| crystal | symmetry | case | method | remark | ²⁹Si principal hyperfine coupling constant (smallest in magnitude) [MHz] | middle principal silicon-29 HFC value by magnitude [MHz] | largest-magnitude principal value of the ²⁹Si hyperfine tensor [MHz] |
|---|---|---|---|---|---|---|---|
| diamond cubic elemental silicon | Fd$\bar{3}$m, cubic | Ta at an interstitial site (Ta$_{i}$), charge 0, spin 1/2, about C3v symmetry, nucleus: Si with 4 Si at 2.32 to 2.35 Å, 4.84 Å from the atom with the most spin | HSE06 | sensitive to the k-mesh; the isotropic part lacks core polarization | -51.0 | -51.0 | -64.4 |
| alpha-quartz SiO2 | P3221 | interstitial Ag, charge +2, spin 1/2, about C2 symmetry, nucleus: Si with 4 O at 1.57 to 1.69 Å, 2.88 Å from the atom with the most spin, mean of 2 alike | HSE06 | the isotropic part lacks core polarization | 6.23 | 6.64 | 7.49 |
| β-trisilicon tetranitride | P6$_3$/m, hexagonal | Mg on the Si site (Mg$_{Si}$), charge -1, spin 1/2, about Cs symmetry, nucleus: Si with 4 N at 1.73 Å, 4.17 Å from the atom with the most spin, mean of 2 alike | HSE06 | the isotropic part lacks core polarization | 0.51 | 1.15 | 1.25 |
| zinc-blende Si$_{0.5}$Ge$_{0.5}$ | F$\bar{4}$3m, cubic | vacancy–vacancy complex (V$_{Si}$–V$_{Ge}$), an ordered alloy, charge -2, spin 1, about Cs symmetry, nucleus: Si with 4 Ge at 2.40 to 2.44 Å, 4.33 Å from the atom with the most spin, mean of 4 alike | HSE06 | the isotropic part lacks core polarization | -13.0 | -13.8 | -22.8 |
| Si2N2O | Cmc21 | vacancy of O next to interstitial H, charge -2, spin 1/2, about C1 symmetry, nucleus: Si with 1 O at 1.65 Å and 3 N at 1.69 to 1.76 Å, 3.4 Å from the atom with the most spin | HSE06 | the isotropic part lacks core polarization | -38.7 | -38.8 | -42.8 |
| 3C-carborundum | F$\bar{4}$3m, cubic | C vacancy (V$_{C}$), 3C polytype, charge +1, spin 1/2, about Cs symmetry, nucleus: Si with 4 C at 1.87 to 1.88 Å, 4.5 Å from the atom with the most spin, mean of 4 alike | HSE06 | the isotropic part lacks core polarization | -9.58 | -10.1 | -11.5 |